## MoSSe bilayer halfway between AbA BcB and AbA CaC stacking, lower layer Se-Mo-S and upper layer S-Mo-Se from the bottom, compressive normal stress of 1 GPa across the layers, letters run bottom to top, capital letters denote anions
rev-vdW-DF2 results
remark: not checked against measurements; sensitive to the choice of valence shells
ΔH relative to AbA BcB: 24.11 meV per unit cell
interlayer gap Δz between the interfacial atomic planes: 2.977 angstrom